Computed values

When H4Si3O4 (space group I-42d) is calculated with r2SCAN+D4, the volume per atom is 14.8 Å^3/atom.